DFT results

* dissociation of adsorbed CH3Cl into adsorbed CH3 and an adsorbed Cl atom on Si-terminated MnP-type RhSi(011) (axes b < a < c): optB88-vdW//rev-vdW-DF2 (remark: the same calculation in rev-vdW-DF2 missed its lab check) ETS − EIS, with the adsorbed reactant as initial state 0.64 eV, TS energy vs. gas-phase reactant 0.17 eV
* amorphous gallium zinc oxide with an atomic Ga:Zn ratio of 5:1, O atom (bonded to 3 Ga; 3.54 Å from the defect) at an O vacancy (charge 0; the missing O was bonded to 2 Ga and 2 Zn; nearest metals Ga at 1.5 Å, Ga at 1.7 Å, Zn at 2.5 Å, Zn at 2.6 Å and Ga at 3.3 Å): DFT-r2SCAN (remark: such values missed their lab check; a learned potential made the glass) ¹⁷O quadrupolar coupling constant C_Q 5.14 MHz, quadrupolar asymmetry 0.22
* third intermediate in the aqueous cleavage of the Si-O bond of SiF3-OB(OH)3⁻ (a cluster model of borosilicate glass) by H3PO4, 3 further explicit waters, etchant at 1 mol/L, associative path; at this point: adduct: B3LYP-D4/C-PCM interatomic distance r(Si-O) for the bond to the departing group 1.816 Å
* Pca2₁ HfO2 with Sc on 9.38% and P on 9.38% of the cation sites, mechanically free, single Hf26Sc3P3O64 SQS, monodomain, long axis as 1, polarization as 3, sign of P taken from the fluorite reference: DFT (LDA) (remark: not checked against measurements) piezoelectric coefficient d31 -1.4 pm/V, piezoelectric coefficient d32 -3.5 pm/V, piezoelectric coefficient d15 0.9 pm/V, piezoelectric coefficient d24 10.1 pm/V
* layered hexagonal AlN co-doped with 12.5 cat% Ca and 12.5 cat% Ti, held flat, zero pressure, one Al36Ca6Ti6N48 SQS: r2SCAN+rVV10 CN_eff(Al) 4.4, mean interatomic distance from Al to its bonded neighbors 1.958 Å, CN_eff(Ti) 4.6, mean interatomic distance from Ti to its bonded neighbors 1.992 Å, CN_eff(Ca) 4.9, mean interatomic distance from Ca to its bonded neighbors 2.234 Å
* monoclinic zirconium dioxide, B-on-Zr substitution, defect charge -1, off-center B resembling an interstitial next to a vacancy, scattering by free carriers excluded, 1e20 defects per cm³, mean over crystal directions: HSE06 (partly with r2SCAN force constants) + T-matrix and Boltzmann transport (remark: the same calculation in r2SCAN missed its lab check on dopants that give free carriers; the defect's scattering is probably a little low; the host's anharmonic force constants fit less well than usual) reduction in lattice thermal conductivity at 300 K 21 %, increase in thermal resistivity at 300 K 23 m K/kW
* Ta(C2H5)(CH3)3Cl adsorbed on Al-terminated Al3Ta(110): rev-vdW-DF2 (remark: this method missed its lab check) formation energy referenced to solid Ta and gas-phase CH4, HCl and H2 2.01 eV
* Cu (Fm-3m), (112) surface, unreconstructed, vicinal to (111): LDA on rescaled PBEsol geometries (remark: not checked against measurements) work function 4.90 eV [measured: work function 4.53 eV (fcc, (112) face)]
* about 20 Å of melt-quenched TaN sandwiched between fcc Ir(111) contacts, mean of 3 small samples, listed from the bottom up, close-packed rows parallel, the two leads aligned: r2SCAN + Landauer transport (remark: this method missed its lab check on sharp joins of pure metals; a learned potential made the glass) RA product 8.34 fΩ m²
* tantalum nitride (TaN) (P-6m2), Ni-on-N substitution: RPBE on r2SCAN geometries (remark: not checked against measurements; may not be converged with the cell's size) Ni impurity formation energy, referenced to bulk Ni and N2 6.99 eV
* dissociative electron attachment to gas-phase RuO2(OH) forming OH⁻ and RuO2: PBE0-D3(BJ)//ωB97X-D3(BJ) (remark: not checked against measurements) thermochemical onset at 0 K 1.68 eV
* the gas-phase oxidative addition Ir(acac)(CO)2 + Si2H6 → Ir(SiH3)2(acac)(CO)2, acac: acetylacetonate: transition-state theory with Eckart tunneling on r2SCAN-D4//ωB97X-D3(BJ) (remark: the same calculation in ωB97M-V missed its lab check on rates; may be far slower at low pressure) log10 rate constant (cm3 molecule-1 s-1, 100 °C, high-P limit) -25.1, log10 rate constant (cm3 molecule-1 s-1, 200 °C, high-P limit) -22.9, log10 rate constant (cm3 molecule-1 s-1, 300 °C, high-P limit) -21.4, log10 rate constant (cm3 molecule-1 s-1, 400 °C, high-P limit) -20.4
* hafnium silicate (HfSiO4) (I41/amd), P-on-Hf substitution: r2SCAN with HSE06 band edges (remark: a further charge may be stable; this method missed its lab check) q_max (stable charge states) 1 e, lowest thermodynamically stable charge state -3 e
* alpha-aluminum oxide, La-on-Al substitution, charge +2, spin 1, about C1 symmetry, nucleus: Al with 6 O at 1.78 to 2.07 Å, 2.0 Å from the atom with the most spin, mean of 2 alike: DFT-HSE06 ²⁷Al CQ 5.99 MHz, η_EFG 0.57, atomic spin population (Voronoi partitioning) -0.007 electrons, integrated s spin density inside the atomic PAW sphere -0.002 electrons, Np↑ − Np↓ in the atom's PAW sphere -0.003 electrons, Nd↑ − Nd↓ in the atom's PAW sphere -0.002 electrons
* gaseous MgCl(NMe2)⁻, doublet, anion of: chloro(dimethylamido)magnesium: ωB97X-D3(BJ) distance between Mg and Cl 2.319 Å, distance between Mg and N 1.961 Å, angle subtended at Mg by Cl and N 115 degrees
* BF3 on am-SiO2 with a surface OH concentration of 4.1×10¹⁴ cm⁻², molecular adsorption, coverage 0.69 nm⁻²: ωB97M-V//r2SCAN+rVV10 (remark: the same calculation in r2SCAN+rVV10 missed its lab check; one small patch, and a learned potential made the glass; the surface is metastable, as it has a lower form; at best metastable, as a reacted form is lower in r2SCAN+rVV10) Ead (negative values indicate attraction to the surface) -0.73 eV
* the reaction IrCl2* → IrCl* + Cl* on Ir(111): RPBE//rev-vdW-DF2 (remark: a bond is so stretched that an adsorbate may be little more than its pieces) ETS − EIS, with the adsorbed reactant as initial state 0.15 eV
* neutral Ge atom interacting with a neutral Rb atom in vacuum, lowest electronic state identified: scalar-relativistic r2SCAN highest occupied orbital eigenvalue εH at 1.3 Å -2.93 eV, highest occupied orbital eigenvalue εH at 1.4 Å -2.92 eV, highest occupied orbital eigenvalue εH at 1.5 Å -2.90 eV, highest occupied orbital eigenvalue εH at 1.6 Å -2.86 eV, highest occupied orbital eigenvalue εH at 1.8 Å -2.77 eV, highest occupied orbital eigenvalue εH at 2 Å -2.68 eV
* ZB ZnO containing 4.17% sodium and 4.17% scandium (cation basis), zero pressure, one Zn44Na2Sc2O48 SQS: DFT-PBEsol (remark: not checked against measurements) total energy relative to the wurtzite structure 26.3 meV per formula unit
* tantalum (Ta) (Im-3m), tensile loading in the [221] direction, uniaxial stress state: DFT-r2SCAN true stress in tension at 1% strain 1.90 GPa, true stress in tension at 2.5% strain 4.83 GPa, true stress in tension at 5% strain 9.01 GPa, true stress in tension at 7.5% strain 11.7 GPa, true stress in tension at 10% strain 13.1 GPa, true stress in tension at 12.5% strain 15.6 GPa
* the second transition state in the aqueous oxidation of the Ga-P bond of GaCl2(H2O)-PH2 (a cluster model of GaP) by Br2, 3 further explicit waters, etchant at 1 mol/L, multistep oxidation; at this point: Ga-P breaks: B3LYP-D4/C-PCM interatomic distance r(Ga-P) for the bond to the departing group 3.045 Å, imaginary frequency (absolute value) 42 cm⁻¹
* tetragonal ZrO2 in P42/nmc with Y at 12.5% and Si at 6.25% of the cation sites and O vacancies at 3.12% of the O sites for charge neutrality, zero pressure, one Zr26Y4Si2O62 SQS: HSE06 on r2SCAN+rVV10 geometries (remark: not checked against measurements) shift of the highest occupied level from its position in the polar Pca2_1 phase, using anion alignment -0.12 eV, ΔE_CBM vs polar Pca21 phase (anion alignment) 0.07 eV
* orthorhombic SrNbO3, r²SCAN meta-GGA geometry, axes labelled b, c, a from longest to shortest: LAK + Boltzmann transport with a constant mean free path (remark: the same calculation in r2SCAN missed its lab check) low-field ordinary Hall constant at 295 K for a field applied along the a direction (positive if hole-like) -3.07 ×10⁻¹⁰ m³/C, ordinary Hall coefficient R0 at 295 K in a weak field parallel to b (negative for electron-like carriers) -3.12 ×10⁻¹⁰ m³/C, normal Hall coefficient at 295 K in a weak magnetic field parallel to c (negative for n-type conduction) -3.06 ×10⁻¹⁰ m³/C, ordinary ⟨RH⟩ (295 K, B → 0, orientation average) -3.08 ×10⁻¹⁰ m³/C
* w-ZnS:Mg with Mg at 8.33% of cation sites, zero pressure, one Zn44Mg4S48 SQS: r2SCAN+rVV10 cell volume per cation 39.24 Å³, c/a axial ratio 1.640, u_avg (wurtzite internal parameter) 0.3744
* Y-substituted polar orthorhombic HfO2 with Y on 6.25% of cation sites and 1.56% of the O sites vacant to compensate it, (111) film, biaxial strain ε = +1%, one quasi-random cation arrangement in a Hf30Y2O63 cell: DFT (LDA) (remark: not checked against measurements) average clamped static dielectric constant 22.2, out-of-plane static relative permittivity of the film, strain-clamped 21.5, orientationally averaged ε∞ 5.08, ε11^S (static, a = long axis) 19.5, εb at fixed strain (static) 24.0, static relative permittivity εr along the polar c-axis at constant strain 23.2
* clean (100) surface of TiN, C atom (bonded to 3 H and Ga, and to Ti of the surface) of intact adsorbed GaMe3, surface coverage 0.86 nm⁻²: r2SCAN on r2SCAN+rVV10 geometries (remark: the hole is probably overscreened in this small cell) QTAIM charge of C in the presence of the core hole, including the hole's charge -1.28 e, Bader electrons gained by the adsorbate upon core-hole creation (overestimates the charge transfer) 0.39
* tetragonal (P42/nmc) ZrO2 with Y on 6.25% of the cation sites and compensating vacancies on 1.56% of the O sites, clamped to the polar phase's (111) plane at +3% biaxial strain, in its own lowest orientation, one quasi-random Zr30Y2O63 cell: r2SCAN+rVV10 (remark: the tetragonal cell is distorted, and is tetragonal only on average) CN_eff(Y) 7.4, mean interatomic distance from Y to its bonded neighbors 2.330 Å, CN_eff(Zr) 6.3, mean interatomic distance from Zr to its bonded neighbors 2.144 Å, CN_eff(O) 3.2, mean interatomic distance from O to its bonded neighbors 2.153 Å
* polar orthorhombic (Pca21) HfO2 with Mo on 12.5% of the cation sites and compensating vacancies on 6.25% of the cation sites, stress-free, one quasi-random Hf26Mo4O64 cell: DFT (LDA) (remark: not checked against measurements; uncertain, as one strain is very soft) Hill average of the bulk modulus, KH 165 GPa, Hill shear modulus, GH 90 GPa
* single molybdenum adatom on the (0001) surface of ruthenium with quarter-monolayer nitrogen coverage: transition-state theory on r2SCAN+rVV10 (remark: not checked against measurements; the slab's magnetism may be an artefact; the added element's arrangement is assumed; the prefactor is assumed, and may be tenfold off) jump rate per path along the easiest diffusion direction at 25 °C 210 s⁻¹, jump rate per path along the easiest diffusion direction at 100 °C 33000 s⁻¹, jump rate per path along the easiest diffusion direction at 250 °C 1.2e+07 s⁻¹, jump rate per path along the easiest diffusion direction at 400 °C 3.2e+08 s⁻¹
* IGZO (InGaZnO4) (P2/m), N-on-O substitution, Ga and Zn ordered in rows, charge +1, spin 1, on the O site with 2 Ga and 2 Zn at a mean 1.99 Å, about Cs symmetry, nucleus: In with 6 O at 2.14 to 2.21 Å, 4.59 Å from the atom with the most spin, mean of 2 alike: DFT-HSE06 (remark: this charge is never the stable one) ¹¹⁵In nuclear quadrupole coupling constant 144 MHz, η_EFG 0.69, atomic spin population (Voronoi partitioning) 0.000 electrons, integrated s spin density inside the atomic PAW sphere -0.001 electrons, Nd↑ − Nd↓ in the atom's PAW sphere 0.001 electrons
* monoclinic ZrO2 (P21/c) alloyed with Gd and Ta at 3.12% and 3.12% of the metal sites, respectively, zero pressure, one Zr30GdTaO64 SQS: DFT-r2SCAN average clamped static dielectric constant 20.4, lowest eigenvalue of the clamped static dielectric tensor 16.7, intermediate principal value of the clamped static dielectric tensor 21.4, highest principal static k value at fixed strain 23.2
* formation of [WO(C6H4O2)(OH)2(H2O)] from [WO2(OH)2(H2O)2] and C6H6O2 in aqueous solution with release of 2 H2O, ligand, in any protonation state: catecholate: r2SCAN-D4/SMD//B3LYP-D4 with 12 explicit outer waters (remark: not checked against measurements, and ωB97M-V/SMD's mean absolute error on binding constants is 1.8 log units) log K value for the reaction at 25 °C 4.9